First-principles data

1. TlRhGeS4 (R-3): r2SCAN volume 25.6 Å³ per atom